DFT-LDA gives BaAu2SnSb (I-4m2, no. 119) a density of states within about 0.2 eV of the Fermi level of 0.366 states/eV per atom.
DFT-LDA gives Sc4Au3Ge(10-10) (R-3m, no. 166) (film thickness 5.5 Å) a density of states within about 0.2 eV of the Fermi level of 0.797 states/eV per atom.
r2SCAN meta-GGA predicts that In2AlPAs2 (Pm, no. 6) has an onset of strong absorption (10 per μm) of 2.322 eV, a reflectance at 589 nm of 32.74 %, a refractive index at 589 nm of 3.642, an extinction coefficient at 589 nm of 0.336, a refractive index at 193 nm of 1.429 and an extinction coefficient at 193 nm of 2.603.
DFT (PBEsol) predicts that the (110) surface of BaAgAsTe3 (P21/m) (11.6 Å film) has an electron affinity of 3.31 eV.
SevenNet-l3i5 (machine-learned potential) gives Zr2PtNi (Pmn2_1, no. 31) a volume of 18.2 Å³ per atom.
r2SCAN meta-GGA predicts that CrNi3Mo4B4 (Aem2, no. 39) has a volume of 10.5 Å³ per atom.
PET-OMAD-S (machine-learned potential) gives Li substituting for Pd in Zr2PdAl3 (P63/mmc) (1 in 6) a substitution energy of 1.99 eV.
r2SCAN meta-GGA gives SrAuP(110) (P2_13, no. 198) (film thickness 9.3 Å) an ionization potential of 2.57 eV.
DFT (PBEsol) predicts that Ti2CoPd (Cmmm) has an elastic Debye temperature of 342.5 K.
HSE06 hybrid DFT gives neutral Vac_Ti in ordered TiTa0.5Nb0.5C2 (Pmmm, no. 47) (32-atom cell, chemical potentials of the pure elements) (remark: doubtful: it includes the strain energy of another functional's geometry) a defect formation energy of 6.97 eV.
DFT (PBEsol) predicts that Sc6S5 (C2/m, no. 12) has a density of states within about 0.4 eV of the Fermi level of 0.484 states/eV per atom, a shear modulus (Hill average) of 52.45 GPa, a Young's modulus (Hill average) of 133.4 GPa, a Poisson's ratio (Hill average) of 0.272, a longitudinal speed of sound in a polycrystal of 6.820 km/s and a transverse speed of sound in a polycrystal of 3.819 km/s.
rVV10 predicts that a 2D sheet of BSe (boron monoselenide) (R3m, no. 160) (4 ML) has a mean electron mass of 0.32 electron masses.
DFT (PBEsol) gives K2HgGeSe4 (I-42m, no. 121) an energy of formation of -0.69 eV per atom.
HSE06 hybrid DFT predicts that Cd substituting for In in D019 Ti3In (P63/mmc) (1 in 6) has a density of states within about 0.4 eV of the Fermi level of 0.739 states/eV per atom.
r2SCAN+D3(BJ) predicts that Sb_Se (site 7 of 7) in Mo3VSe7Te (P3m1, no. 156) (with 14.3% antimony) has a density of states within about 0.4 eV of the Fermi level of 0.339 states/eV per atom, a spin polarisation near the Fermi level of -12.32 %, a net spin moment of the cell of 1.37 μB and a largest spin moment on one atom of 1.091 μB.
HSE03 gives the (010) surface of FePd2Ni6 (C2/m) (5.3 Å film) a calculated band gap of 0.00 eV.
EAM (force field) gives TaW2Mo(010) (Imm2, no. 44) (film thickness 6.7 Å) a surface energy of 2.33 J/m².
HSE06 hybrid DFT predicts that neutral K_Cs in CsKPdH2 (I4mm, no. 107) (supercell size: 25 atoms) has a mean outward shift of the defect site's first shell of neighbours of -0.194 Å and a largest shift of a host atom of 0.226 Å.
r2SCAN meta-GGA predicts that Ru_Mg (4-fold site) in low-pressure magnesium boron nitride (substitution level 1/18) (remark: doubtful) has a largest spin moment on one atom of 2.356 μB.
Experimentally, Cu2ZnSiSe4 (Pmn21) has a band gap of 2.2 eV (orthorhombic, wurtzite-derived). r2SCAN+D3(BJ)-ATM gives wurtzstannite copper zinc silicon selenide a calculated widest gap near the Fermi level of 0.976 eV and a calculated gap between filled and empty levels of 0.976 eV.
PBEsol+DMFT gives Rh2Pt7 (P-31m, no. 162) a largest lasting moment of a d shell in the paramagnet of 0.275 μB and a largest instantaneous moment of a d shell of 1.317 μB.
r2SCAN meta-GGA gives RuRhCoAl3 (P4mm, no. 99) a lattice constant a of 2.939 Å and a lattice constant c of 8.769 Å.
r2SCAN meta-GGA predicts that AgCuZn2(11-20) (R-3m, no. 166) (film thickness 4.1 Å) (remark: doubtful: it includes the strain energy of another functional's geometry) has a surface energy of 1.18 J/m².
r2SCAN meta-GGA predicts that Ru_Ir in IrO2 (iridium oxide) (P4_2/mnm, no. 136) (substitution level 1/8) (remark: doubtful) has a substitution energy of -0.96 eV.